## tetragonal AlInN2 [I-42d, tetragonal]
r2SCAN results
relative energy vs. the Cm polymorph: -51.03 meV atom⁻¹

## CuPt-ordered GaInAs2
PBE+D3 results
relative energy vs. the Cm polymorph: 12.65 meV atom⁻¹

## Bi2SeTe2 [R3m]
PBE+D3(BJ) results
relative energy vs. the Cm polymorph: -63.22 meV atom⁻¹

## zinc-blende SiGe
WC results
remark: doubtful: it includes the strain energy of another functional's geometry
relative energy vs. the Cm polymorph: -8.64 meV atom⁻¹

## hexagonal SiSn [P63/mmc, hexagonal]
PBEsol results
remark: doubtful: it includes the strain energy of another functional's geometry
relative energy vs. the Cm polymorph: 73.25 meV atom⁻¹

## cubic CuCo [Pm-3m, cubic]
SevenNet-l3i5 (machine-learned potential) results
relative energy vs. the Cm polymorph: 157.8 meV atom⁻¹

## trigonal Cd2SeTe [P3m1, trigonal]
PBEsol results
relative energy vs. the Cm polymorph: 2.85 meV atom⁻¹

## zinc-blende SiC
PBE+D3 results
remark: doubtful: it includes the strain energy of another functional's geometry
relative energy vs. the Cm polymorph: -858.2 meV atom⁻¹

## CsCl-type ZrCu
PET-OMat-S (machine-learned potential) results
relative energy vs. the Cm polymorph: 25.26 meV atom⁻¹

## orthorhombic LaYO3 [Pnma], started as Pnma
PBEsol results
remark: doubtful: it includes the strain energy of another functional's geometry
relative energy vs. the Cm polymorph: -18.90 meV atom⁻¹

## zinc-blende GeC [F-43m]
MACE-MPA-0 (machine-learned potential) results
relative energy vs. the Cm polymorph: -330.1 meV atom⁻¹

## rhombohedral ZnMgO2 [R-3m, rhombohedral]
PBEsol results
relative energy vs. the Cm polymorph: -1.42 meV atom⁻¹

## cubic AlZn [Pm-3m, cubic]
PET-MAD-S 1.6 (machine-learned potential) results
relative energy vs. the Cm polymorph: 110.6 meV atom⁻¹

## tetragonal Ta2O5 [I4/mmm, tetragonal]
PBEsol results
relative energy vs. the Cm polymorph: 120.6 meV atom⁻¹

## 4H-ZnS, initial space group P63mc
PBEsol results
relative energy vs. the Cm polymorph: 0.32 meV atom⁻¹

## ilmenite-type SnZnO3
PBE results
relative energy vs. the Cm polymorph: -122.5 meV atom⁻¹

## tetragonal CdMgTe2 [I-42d, tetragonal]
SevenNet-l3i5 (machine-learned potential) results
relative energy vs. the Cm polymorph: -2.29 meV atom⁻¹

## rhombohedral Zn2SSe [R3m, rhombohedral]
Stillinger-Weber (force field) results
relative energy vs. the Cm polymorph: 3.42 meV atom⁻¹

## tetragonal In2PAs [P-4m2, tetragonal]
PBE+D3 results
relative energy vs. the Cm polymorph: 1.56 meV atom⁻¹

## tetragonal AlGaSb2 [P-4m2, tetragonal]
vdW-DF-cx results
remark: doubtful: it includes the strain energy of another functional's geometry
relative energy vs. the Cm polymorph: -6.93 meV atom⁻¹

## tetragonal SiO2 [I41/amd, tetragonal]
r2SCAN results
remark: doubtful: it includes the strain energy of another functional's geometry
relative energy vs. the Cm polymorph: 194.5 meV atom⁻¹

## rhombohedral Cd4SeTe3 [R3m, rhombohedral]
Stillinger-Weber (force field) results
relative energy vs. the Cm polymorph: 2.88 meV atom⁻¹

## InAlSb2 [R3m]
PET-MAD-S 1.6 (machine-learned potential) results
relative energy vs. the Cm polymorph: -232.8 meV atom⁻¹

## hexagonal SnSi2 [P6/mmm, hexagonal]
PET-OMat-S (machine-learned potential) results
relative energy vs. the Cm polymorph: 264.4 meV atom⁻¹